{"formula": "fluorinated m-HfO2(-111) with 18.3 F/nm²", "case": "reaction Hf* + 4 F* + 2 CH3CN(g) → Hf vacancy + HfF4(CH3CN)2(g) at a top Hf atom (originally bonded to 6 F; already out on the surface, 6.3 Å from its lattice site), in a rebuilt form of the surface, 1.31 nm² cell", "xc": "RPBE//r2SCAN+rVV10", "remark": "not checked against measurements; the surface has many rebuilt forms, and lower ones may exist; the surface is metastable, as it has a lower form", "total reaction energy per atom removed [eV]": 0.22}